DFT results

At the HISS level, CO<sub>2</sub> (space group P4<sub>2</sub>/mnm) (remark: doubtful: it includes the strain energy of another functional's geometry) shows an energy relative to the Pa-3 structure of 8.26 meV/atom.